With PBEsol, we obtain for the Si(001) surface with an additional 1 P and 1 H (configuration 19180a) a net change in energy since the start of -2.00 eV.

With PBEsol, we obtain for HfO2: polar orthorhombic HfO2 with 1 C, 1 Ti and 1 H added, and 1 Hf removed, in charge state +1, structure de325a a net change in energy since the start of 0.50 eV.

With PBEsol, we obtain for Ru: the Ru(0001) surface with 1 Cl, 1 O and 2 H added, structure fbd0fd a net change in energy since the start of -0.12 eV.

With PBEsol, we obtain for the AlN defect with ΔN(N) = +3, ΔN(Sc) = +1, ΔN(Si) = +1 and ΔN(Al) = −2 (q = +1, geometry 905931) a net change in energy since the start of 0.68 eV.

With PBEsol, we obtain for BN: monolayer hexagonal BN with 3 Si added, structure 7e88e7 a net change in energy since the start of -6.76 eV.

With PBEsol, we obtain for TiN: the TiN(001) surface with 3 O added, structure 1fcab8 a net change in energy since the start of -3.22 eV.

With PBEsol, we obtain for SiC: 4H-SiC with 1 C, 1 N and 1 O added, and 2 Si removed, structure 439310 a net change in energy since the start of -14.91 eV.

Calculations on MoS2: monolayer MoS2 with 3 O and 1 Si added, structure 22e627 with PBEsol yield a net change in energy since the start of -0.10 eV.

With PBEsol, we obtain for SiO2: α-quartz with 1 F, 1 N and 3 H added, in charge state −1, structure ea31f5 a net change in energy since the start of -0.07 eV.

Calculations on Al2O3: the α-Al2O3(0001) surface with 1 C, 1 F, 1 O and 1 H added, structure 78d7e7 with PBEsol yield a net change in energy since the start of -7.88 eV.

With PBEsol, we obtain for ZrO2: monoclinic ZrO2 with 1 C, 1 N and 1 H added, and 1 O removed, structure 9e8b11 a net change in energy since the start of -2.89 eV.

Calculations on MgO: MgO with 1 B, 1 O and 2 H added, and 2 Mg removed, in charge state −1, structure f8a0fe with PBEsol yield a net change in energy since the start of -6.81 eV.